Simulation summary

(10-14) MgCl2 surface, top Mg atom (originally bonded to 5 Cl) carrying 1 NMe3, lateral cell area of 1.56 nm² | r²SCAN+rVV10 | Bader charge of the Mg atom 1.74 e | total Bader charge of the ligands 0.01 e | outward displacement of the Mg atom 0.48 Å | length of the Mg atom's shortest bond to the surface 2.45 Å | number of the Mg atom's remaining bonds to the surface 5
cubic ordered In0.75Al0.25As in P-43m, Mg at the Al position, chemically ordered alloy | r²SCAN+rVV10 | Bader charge of the Mg atom (defect charge -1) 1.59 e
clean GaN(11-20), reaction Mg (adatom) + Ga (top layer) → Mg (top layer) + Ga (adatom) (incorporation of an adatom), 1.14 nm² cell | r²SCAN+rVV10 | Bader charge of the Mg atom (as an adatom) 1.10 e | Bader charge of the Mg atom (in the top layer) 1.70 e
monoclinic Al7BN8 in Cm, Mg at the Al position, alloy with ordered site occupancy, 4b crystallographic site with 4 adjacent nitrogen atoms, 1.90 Å away on average | r2SCAN | Bader charge of the Mg atom (defect charge +2) 1.69 e | Bader charge of the Mg atom (defect charge -1) 1.69 e
unpassivated MgO(100) surface, top Mg atom (originally bonded to 5 O) carrying 2 Me2amd (the surface has 2 H on its O atoms; Me2amd = N,N'-dimethylacetamidinate), lateral cell area of 1.41 nm² | r²SCAN+rVV10 (remark: a state may be metastable) | Bader charge of the Mg atom 1.73 e | total Bader charge of the ligands -1.81 e | outward displacement of the Mg atom 2.07 Å | length of the Mg atom's shortest bond to the surface 1.95 Å | number of the Mg atom's remaining bonds to the surface 1
tetragonal BaTiO3 in P4mm, Mg on Ti's site | r2SCAN (remark: the perfect host is probably unstable at 0 K) | Bader charge of the Mg atom (defect charge 0) 1.75 e | Bader charge of the Mg atom (defect charge -2) 1.76 e
zinc-blende aluminium phosphide in F-43m, Mg at the Al position | r2SCAN | Bader charge of the Mg atom (defect charge -1) 1.61 e
monoclinic zirconium oxide, Mg at the Zr position | r2SCAN | Bader charge of the Mg atom (defect charge 0) 1.78 e | Bader charge of the Mg atom (defect charge -2) 1.78 e
2H-molybdenum(IV) selenide in P6_3/mmc, Mg at an interstitial site | r²SCAN+rVV10 | Bader charge of the Mg atom (defect charge +2) 1.67 e | Bader charge of the Mg atom (defect charge +1) 1.64 e | Bader charge of the Mg atom (defect charge 0) 1.60 e
(110) MgF2 surface, top Mg atom (originally bonded to 5 F) carrying 1 H (the surface has 1 F fewer), lateral cell area of 1.58 nm² | r²SCAN+rVV10 (remark: a state may be metastable) | Bader charge of the Mg atom 1.78 e | outward displacement of the Mg atom 0.01 Å | length of the Mg atom's shortest bond to the surface 1.92 Å | number of the Mg atom's remaining bonds to the surface 4
zinc-blende carborundum, Mg at the Si position | r2SCAN | Bader charge of the Mg atom (defect charge -2) 1.64 e
zinc-blende Ge0.5Si0.5, Mg at the Ge position | r2SCAN | Bader charge of the Mg atom (defect charge 0) 1.50 e | Bader charge of the Mg atom (defect charge -1) 1.51 e | Bader charge of the Mg atom (defect charge -2) 1.53 e
α-stannous oxide in P4/nmm, Mg at an interstitial site | r²SCAN+rVV10 | Bader charge of the Mg atom (defect charge +2) 1.71 e | Bader charge of the Mg atom (defect charge +1) 1.71 e
C in Fd-3m, interstitial Mg | r2SCAN (remark: this charge state isn't settled) | Bader charge of the Mg atom (defect charge -1) 1.65 e | Bader charge of the Mg atom (defect charge -2) 1.64 e
beta-moly disilicide, Mg at an interstitial site | r2SCAN (remark: this charge state isn't settled; may be far off, from a poor partition) | Bader charge of the Mg atom (defect charge +2) 1.56 e | Bader charge of the Mg atom (defect charge +1) 1.56 e
hafnon (hafnium orthosilicate), Mg at the Hf position | r2SCAN | Bader charge of the Mg atom (defect charge 0) 1.79 e | Bader charge of the Mg atom (defect charge -2) 1.80 e